First-principles data

Compound & Space group & Case & Method & Remark & Result \\
\hline
antimony oxybromide & P4/nmm, No. 129 & - & RPA@r2SCAN & - & E$_{f}$ -1.12 eV atom⁻¹ \\
CdIn$_{2}$Se$_{2}$Te$_{2}$ & C2, No. 5 & - & DFT-LDA & - & atomic volume 30.1 A^3/atom \\
ordered Rb$_{0.5}$K$_{0.5}$Br & Fm-3m, No. 225 & - & GGA-PBEsol & - & atomic volume 32.2 A^3/atom \\
KAuH3 & I4/mmm & - & HSE06 hybrid DFT & - & length of lattice vector a 5.960 angstrom; c lattice constant 8.569 angstrom; volumetric mass density 5.218 g/cm³; avg. NN distance r$_{NN}$ 1.924 angstrom; average distance from Au to its 2 nearest neighbors 1.652 angstrom \\
ordered In$_{0.75}$Ga$_{0.25}$Se$_{0.75}$S$_{0.25}$ & Cm, No. 8 & +1.5% uniaxial strain along [001] & HISS & - & calculated E$_{g}$^dir 1.595 eV \\
β-Sn & I41/amd & +0.5% uniaxial strain along [100] & GFN1-xTB (tight binding) & doubtful: this method may have relaxed the cell to another structure than the given one & strain energy per atom -114.3 meV per atom; longitudinal stress in uniaxial tension (+) or compression (−) -13.57 GPa \\
As$_{4}$Se$_{7}$ & P-1, No. 2 & - & r2SCAN+D3(BJ) & - & volumetric mass density 4.874 g/cm³; avg. NN distance r$_{NN}$ 2.437 angstrom; length of lattice vector a 7.854 angstrom; b 9.089 angstrom; c lattice constant 9.126 angstrom; d$_{avg}$ (Se site to first-shell neighbours) 2.518 angstrom \\
LiMgAgTe$_{2}$ & I-4m2, No. 119 & - & SCAN & doubtful: it includes the strain energy of another functional's geometry & E$_{f}$ -0.59 eV atom⁻¹ \\
GaAl$_{2}$BN$_{4}$ & I-42m, No. 121 & -3% biaxial strain in the (001) plane & PBEsol+D3(BJ) & - & strain energy per atom 20.88 meV per atom; avg. in-plane stress (+ = tension) -12.07 GPa \\
LiTaIrAl & F-43m, No. 216 & - & PBEsol+D3(BJ)-ATM & - & calculated electronic band gap 0.38 eV \\
TiNbRu$_{4}$Al$_{2}$ & P4/mmm, No. 123 & - & GGA-PBEsol & - & room-temperature resistivity 19.2 μΩ·cm \\
La$_{2}$PtGe & Amm2, No. 38 & - & r2SCAN meta-GGA & - & calculated electronic band gap 0.00 eV \\
Hf$_{3}$CO$_{2}$ & Immm, No. 71 & -2% biaxial strain in the (001) plane & GGA-PBEsol & - & D(E) averaged from about 0.2 eV below to about 0.2 eV above E$_{F}$ 0.284 states/eV per atom; strain energy per atom 11.26 meV per atom; avg. in-plane stress (+ = tension) -7.973 GPa \\
Rb$_{3}$ScCl$_{6}$ & R-3, No. 148 & - & GGA-PBEsol & - & hole effective mass (harmonic mean over directions) 4.025 mₑ; G$_{H}$ 4.77 GPa; Young's modulus (Voigt–Reuss–Hill average) 12.98 GPa; elastic constant C$_{11}$ 28.50 GPa; elastic constant C$_{12}$ 15.21 GPa; elastic constant C$_{13}$ 9.50 GPa \\
CuAuZnGeSe$_{4}$ & I-4, No. 82 & - & BEEF-vdW & - & E$_{f}$ -0.27 eV atom⁻¹ \\
ZrSi$_{2}$CGe$_{2}$ & Imm2, No. 44 & +3% biaxial strain in the (100) plane & r2SCAN meta-GGA & doubtful & strain energy per atom 21.54 meV per atom \\